Calculated properties

gaseous Sb(OH)(OiPr)2⁺, doublet, cation of: hydroxodiisopropoxoantimony; ωB97X-D3(BJ); net Hirshfeld charge on the Sb atom: 0.78 e; Hirshfeld charge of the hydroxo ligand: -0.11 e; least positive Hirshfeld charge on one isopropoxo ligand: -0.05 e; most positive Hirshfeld charge on one isopropoxo ligand: 0.38 e; integrated spin density on the Sb atom (Hirshfeld partitioning): 0.01; Hirshfeld spin density on the hydroxide ligand: 0.02